oxygen vacancy with an added chlorine atom near the interface of orthorhombic Hf0.5Zr0.5O2(100) deposited on amorphous Al2O3, d_int = 0.0 Å (in a-Al2O3, from interface #1) / DFT-r2SCAN (remark: one site in one model; shallow levels aren't counted) / most stable charge state for EF at the valence band maximum of orthorhombic Hf0.5Zr0.5O2: 2 e / most stable charge state for EF at the conduction band minimum of orthorhombic Hf0.5Zr0.5O2: -1 e
6-layer WSe2 slab with layer registry AbA BcB CaC AbA CaC AbA, anions in capitals, stacking listed bottom to top, anions in uppercase / rev-vdW-DF2 (remark: not checked against measurements; sensitive to the choice of valence shells) / interlayer binding energy per interface: 22.49 meV/Å²